{"compound": "rhombohedral MnSiO3", "space_group": "R-3", "system": "+0.8% biaxial strain parallel to (0001)", "method": "HSE06", "a [angstrom]": 4.818, "unit cell dimension c [angstrom]": 14.26, "mass density [g/cm3]": 4.554, "mean nearest-neighbor separation [angstrom]": 1.838, "shortest O nearest-neighbour distance [angstrom]": 1.780, "largest O–ligand distance in the first coordination shell [angstrom]": 2.068, "experiment": "unstrained MnSiO3 (rhodonite, P-1): density = 3.726 g/cm³"}
{"compound": "tetragonal Ba3Lu2O6", "space_group": "I4/mmm", "method": "r2SCAN", "a [angstrom]": 4.296, "unit cell dimension c [angstrom]": 21.44, "mass density [g/cm3]": 7.201, "mean nearest-neighbor separation [angstrom]": 2.264}
{"compound": "orthorhombic LaPdIn2Si", "space_group": "Imm2", "method": "r2SCAN", "a [angstrom]": 4.296, "lattice parameter b [angstrom]": 4.450, "unit cell dimension c [angstrom]": 11.62, "mass density [g/cm3]": 7.522, "mean nearest-neighbor separation [angstrom]": 2.739}
{"compound": "tetragonal Nd2Ru2GeSi", "space_group": "P4mm", "system": "under an applied pressure of 4 GPa", "method": "PBEsol", "a [angstrom]": 4.177, "unit cell dimension c [angstrom]": 6.582, "mass density [g/cm3]": 8.548, "mean nearest-neighbor separation [angstrom]": 2.607, "avg. NN distance at the Nd site (10 neighbors) [angstrom]": 3.085}